tetragonal CoFe<sub>5</sub>Mn<sub>2</sub> (100) surface (No. 107), slab thickness = 9.8 Å by PET-OMat-S (machine-learned potential) → surface energy γ 2.46 J/m2
YAgOSe (R-3m), (11-20) surface, 7.9 Å film by HISS (remark: doubtful: it includes the strain energy of another functional's geometry) → surface energy γ 0.54 J/m2